amorphous GaZnO_x (Ga/Zn = 1/5), Zn atom (bonded to 3 O and 1 H; to 3 O without the defect; 1.73 Å from the defect) at interstitial H (charge -1; as H on metal; nearest metals Zn at 1.6 Å, Zn at 1.7 Å, Zn at 3.2 Å, Zn at 3.2 Å and Zn at 3.2 Å) / LAK on r²SCAN geometries (remark: such values missed their lab check; a learned potential made the glass; usually not the lowest form at this charge) / ⁶⁷Zn quadrupole coupling C_Q (eQV_zz/h): -20.1 MHz
surface reaction CH₂CHCCH(ads) + O(ads) → CHCHCCH(ads) + OH(ads) on Mo(110) / r²SCAN+rVV10//rev-vdW-DF2 (remark: the same calculation in rev-vdW-DF2 missed its lab check) / E_act vs. separately adsorbed reactants: 1.46 eV
2H-molybdenum disulphide, nickel at the molybdenum position (Ni_Mo) / r²SCAN+rVV10 / number of singly occupied orbitals in the +1 charge state: 1 / local magnetic moment on the Ni atom in charge state +1, within its PAW sphere: 0.07 Bohr magnetons
[Si(H₂SiO₄)(OH)₃]- in aqueous media, tetrahedral, singlet, ligand bound by 1 O, protonated at O ×2; ligand, in any protonation state: silicate / B3LYP-D4/C-PCM with no outer waters / max. harmonic vib. freq.: 3818 1/cm
InGaZnO₄ (amorphous), In atom (neighbours O at 2.15, 2.17, 2.23 and 2.25 Å; nearest metal Ga at 2.96 Å; 3.87 Å from the defect) with the most spin in its sphere at an O vacancy holding one H (charge 0; as H on metal; the missing O was bonded to 2 In and 1 Ga; nearest metals Ga at 2.1 Å, Ga at 2.3 Å, In at 2.5 Å, In at 2.7 Å and In at 3.4 Å) / HSE06 on r²SCAN geometries (remark: not checked against measurements; a learned potential made the glass; it may ionize in a larger cell; this method's Ga and In couplings were 30 to 70% too small in two measured radicals; the isotropic part lacks core polarization; this form is never the stable one in HSE06) / ¹¹⁵In isotropic hyperfine coupling constant: 7473 MHz / weakest principal hyperfine coupling to the indium-115 nucleus: 7417 MHz / second-strongest principal hyperfine coupling to the indium-115 nucleus: 7420 MHz / principal ¹¹⁵In hyperfine coupling constant of greatest magnitude: 7581 MHz
clean Ru(0001), tricarbonyl(1,3-cyclohexadiene)ruthenium adsorbed on a full inhibitor layer of acetic acid (bound by AcOH → C2H3O2* + ½ H2; 7.6 per nm²), less one molecule per cell,, 1.57 nm² cell, gas at 10 Pa / transition-state theory on r²SCAN+rVV10 (remark: not checked against measurements; with estimated vibrations) / log10(equilibrium coverage) of the molecularly adsorbed species at 250 °C, as a fraction of sites and with reactions neglected: -9.9
gas-phase electron-impact dissociative ionization GeH₃Br + e⁻ → H⁺ + GeH₂Br + 2e⁻ / B2GP-PLYP-D3(BJ)//ωB97X-D3(BJ) (remark: not checked against measurements) / Eth (thermochemical, 0 K): 16.99 eV
CoSi₂ (cobalt disilicide) (space group Fm3̄m, No. 225), unsupported (111) film with a thickness of 0.51 nm, made, 5 atomic layers, both faces Si-terminated and cut 1.53 Å above the next Si layer, 300 K, current along [10-1] / PBEsol on rescaled r²SCAN geometries (remark: not checked against measurements) / ballistic conductance per unit width G/W: 6.52 G₀/nm / ballistic electrical conductance divided by cross-section area: 0.988 ×10¹⁵ S/m² / specific ballistic conductance (G/A) divided by its bulk value: 1.23 / conductivity relative to bulk at the same constant relaxation time: 0.998
SiO₂ (amorphous, Si-CH₃ coverage 4.1 nm⁻²), Hf atom (in a molecule with no bond to the surface; bonded to 4 N) of intact adsorbed Hf(NEtMe)4, coverage 0.69 per nm² / r²SCAN on r²SCAN+rVV10 geometries (remark: one small patch, and a learned potential made the glass) / net Bader charge of the hafnium atom in the ground state: 2.32 e / Bader charge on Hf in the core-hole state, including the charge of the hole: 2.30 e / ΔN_Bader of the adsorbate (core-hole state minus ground state, overestimates charge transfer): 0.05
zinc-blende ZnTe, hafnium at the zinc position (Hf_Zn) / G₀W₀@r²SCAN + r²SCAN+rVV10 relaxation energies (remark: spin-orbit coupling matters here, and is left out; less sure for a partly filled d or f shell; a charge may not be stable; not converged with the cell's size; not checked against measurements) / double acceptor level (−/2−) above Ev: 2.42 eV
the gas-phase reaction SbH2(vinyl) → SbH3 + C2H2 / transition-state theory on ωB97M(2)//PBE0-D3(BJ) (remark: not checked against measurements) / log10 k∞ (s⁻¹) at 200 °C: -21.5 / log10 k∞ (s⁻¹) at 300 °C: -15.3 / log10 k∞ (s⁻¹) at 400 °C: -10.8
bixbyite indium(III) oxide, bromine at the oxygen position (Br_O), charge +3, atom: Br with 1 O at 1.82 Å and 3 In at 2.57 to 2.85 Å, part of the defect / r2SCAN / net Bader charge on Br in the ground state: 0.17 e
amorphous Al₂O₃ surface bearing 7.2 OH groups per nm², reaction benzaldehyde → benzaldehyde* (bound by its C and its O), 1.11 nm² cell / r²SCAN+rVV10 (remark: not checked against measurements; one patch of a glass that a learned potential made; the product is barely a minimum; the slab has a lower form) / ΔE, separated reactants → adsorbed products: -0.33 eV
a single H adatom on bare GaN(10-10) / transition-state theory on PBEsol with r²SCAN+rVV10's prefactor (remark: the same calculation in r2SCAN+rVV10 missed its lab check on barriers) / site-to-site jump frequency per path along the second-easiest direction at 25 °C: 3.5e-23 s⁻¹ / site-to-site jump frequency per path along the second-easiest direction at 100 °C: 5.4e-16 s⁻¹ / site-to-site jump frequency per path along the second-easiest direction at 250 °C: 9.4e-08 s⁻¹ / site-to-site jump frequency per path along the second-easiest direction at 400 °C: 0.0037 s⁻¹
bare Ru(0001) versus amorphous HfO2 with 6.7 OH per nm², initial uptake of HfCl4 after the inhibitor diethyl sulfide (100 Pa; a full layer wherever it stays), precursor at 10 Pa / transition-state theory on optB88-vdW//r²SCAN+rVV10 (no better than guessing on published processes) (remark: r2SCAN+rVV10 missed its lab check on sticking probabilities; first steps on ideal surfaces, not a film's selectivity; one patch of a glass that a learned potential made; this approach missed its lab check on selectivity; uptake on HfO2 may be too high; uptake on Ru(0001) is rough) / base-10 logarithm of the uptake rate on Ru(0001) relative to HfO₂ at 150 °C: 0.0
wurtzite ZnO (space group P63mc), N on O's site / DD-RSH-CAM (remark: this method missed its lab check on levels) / E_ZPL (hole capture, initial charge -1): 2.52 eV / reorganization energy for hole capture by the q = -1 defect: 0.78 eV / average vibrational quantum for hole capture by a center of charge -1: 55 meV / Huang–Rhys factor S (lower bound, hole capture, q = -1): 14.2 / classical barrier ΔEb for non-radiative hole capture in the -1 charge state: 0.98 eV / luminescence band maximum for radiative capture of a hole by the defect with charge -1: 1.74 eV
amorphous indium gallium oxide (In:Ga = 1:1) with self-trapped holes forming a peroxide defect of charge +2, on atoms within a few Å of an O site at the top of the valence band, originally bonded to In at 2.00 Å, In at 2.04 Å / HSE06 (remark: a learned potential made the glass; not checked against measurements, and a related check on crystals missed; a single hole may be bound too weakly; one site in one model; includes a lasting rearrangement of the glass) / effective correlation energy U: -0.52 eV
amorphous oxide with a metal composition of In:Ga:Zn = 2:2:1, O atom (bonded to 3 In at 2.02 to 2.15 Å), defect-free, quenched sample 8 / r²SCAN with semicore states (remark: such values missed their lab check; a learned potential made the glass) / ¹⁷O quadrupole coupling constant (C_Q): 7.11 MHz
4H-SiC(0001):H (1 H per top Si), band of the umbrella of CH3 bonded to Si (3 modes per cell) at the reacting site after the step Si-H* + SiMe3(NMe2) → Si-SiMe3* + HNMe2, 1.0 nm² cell / PBEsol (remark: the product may have lower forms) / intensity-weighted mean harmonic frequency: 1199 1/cm
amorphous oxide with a metal composition of In:Ga:Zn = 5:1:6, O atom (bonded to 1 Ga and 3 Zn; 3.50 Å from the defect) at an O vacancy (charge 0; the missing O was bonded to 2 In and 2 Zn; nearest metals In at 1.6 Å, Zn at 1.8 Å, Zn at 2.1 Å, In at 2.3 Å and Ga at 3.7 Å) / r2SCAN (remark: not checked against measurements; a learned potential made the glass; with the core hole its sign may differ) / O 1s BE shift (initial state only) vs. mean O BE of the defect-free film: 0.23 eV / initial-state O 1s core-level binding energy shift relative to the same atom in the defect-free structure: 0.08 eV
interstitial H in amorphous In-Ga-Zn oxide (In:Ga:Zn = 4:1:1), mean over sites / DD-PBE0 (remark: a learned potential made the glass; leaves out levels buried in the valence band, so may be too shallow) / filled Kohn-Sham defect level of H relative to the conduction band minimum (CBM) in the -1 charge state: -2.48 eV
GeSi₃ (space group P4̄m2, No. 115), strontium at the germanium position (Sr_Ge), an ordered alloy / DD-RSH-CAM (remark: a charge may not be stable; this method missed its lab check) / double acceptor level (−/2−) above Ev: 0.76 eV / double acceptor level (−/2−) below Ec: 0.13 eV
amorphous HfO₂ surface bearing 6.7 OH groups per nm², reaction O-H* + Hf(NMe2)4 → O-Hf(NMe2)3* + HNMe2 (Hf(NMe2)4 = tetrakis(dimethylamido)hafnium) at a full inhibitor layer of pyrrole (bound by pyrrole + OH* → C4H4N* + H2O; 3.3 per nm²), less one molecule per cell,, 1.19 nm² cell, gas at 10 Pa / transition-state theory on rev-vdW-DF2//r²SCAN+rVV10 (remark: not checked against measurements; from a constrained structure, not a true saddle; one patch of a glass that a learned potential made; the top may be a constrained point on the way into the layer; with estimated vibrations) / log10(net TOF / s⁻¹) at 150 °C, without competing reactions: -1.6 / log10(net TOF / s⁻¹) at 250 °C, without competing reactions: -2.8 / log10(net TOF / s⁻¹) at 350 °C, without competing reactions: -3.5
hexagonal indium(III) nitride, hydrogen at the nitrogen position (H_N), charge +2, no free-carrier scattering, 1e20 defects/cm³ / PBEsol (partly with r²SCAN force constants) + T-matrix and Boltzmann transport (remark: the same calculation in r2SCAN missed its lab check on dopants that give free carriers; the host's gap nearly or wholly closes in this functional; rough, as an atom is too loosely held to be harmonic) / mean phonon-defect scattering rate at 0.5 THz (mass perturbation only): 0.00027 ns⁻¹ / mean phonon-defect scattering rate at 1 THz (mass perturbation only): 0.0041 ns⁻¹ / mean phonon-defect scattering rate at 1.5 THz (mass perturbation only): 0.020 ns⁻¹ / mean phonon-defect scattering rate at 2 THz (mass perturbation only): 0.065 ns⁻¹ / mean phonon-defect scattering rate at 3 THz (mass perturbation only): 0.38 ns⁻¹ / mean phonon-defect scattering rate at 4 THz (mass perturbation only): 0.28 ns⁻¹